DFT results

| crystal | symmetry | case | functional | density of states within about 0.4 eV of the Fermi level [states/eV per atom] |
|---|---|---|---|---|
| hexagonal ScHfN₂ | P6₃/mmc, #194 | nitrogen-site oxygen, substituted fraction x = 1/16 | HSE06 hybrid DFT | 0.240 |
| hexagonal BaPt₄Al₆ | P6̄m2, #187 | neutral platinum vacancy defect (8-fold site), supercell size: 33 atoms | r2SCAN meta-GGA | 0.347 |